hybrid DFT (HSE06) run on BaCoTeO₅ (C2/c, no. 15) finished: sizes of the largest moments within atomic spheres (Co) = 2.52 μB
hybrid DFT (HSE06) run on GeV2O4F2 (Pnma) finished: sizes of the largest moments within atomic spheres (V) = 1.51 μB
hybrid DFT (HSE06) run on CaCuGe₂O₆ (C2/c, no. 15) finished: sizes of the largest moments within atomic spheres (Cu) = 0.74 μB
hybrid DFT (HSE06) run on LiPb2OsO6 (I4/m) finished: sizes of the largest moments within atomic spheres (Os) = 0.46 μB
hybrid DFT (HSE06) run on In4Ti3Br12 (Cm) finished: sizes of the largest moments within atomic spheres (Ti) = 1.34 μB
hybrid DFT (HSE06) run on La₂ZnCrO₆ (P1̄, no. 2) finished: sizes of the largest moments within atomic spheres (Cr) = 1.67 μB
hybrid DFT (HSE06) run on MnHf₄(PO₄)₆ (R3̄, no. 148) finished: sizes of the largest moments within atomic spheres (Mn) = 4.42 μB
hybrid DFT (HSE06) run on BaSr7Mo8O24 (P2) finished: sizes of the largest moments within atomic spheres (Mo) = 0.97 μB
hybrid DFT (HSE06) run on TlAg₂CaCl₈ (P2/m, no. 10) finished: sizes of the largest moments within atomic spheres (Ag) = 0.21 μB, sizes of the largest moments within atomic spheres (Cl) = 0.13 μB
hybrid DFT (HSE06) run on Cr₃TeBr₇ (P3m1, no. 156) finished: sizes of the largest moments within atomic spheres (Cr) = 3.08 μB, sizes of the largest moments within atomic spheres (Te) = 0.34 μB
hybrid DFT (HSE06) run on BaAgPb₂F₈ (P1̄, no. 2) finished: sizes of the largest moments within atomic spheres (Ag) = 0.61 μB
hybrid DFT (HSE06) run on Hf4TiN5 (I4/m) finished: sizes of the largest moments within atomic spheres (Ti) = 0.46 μB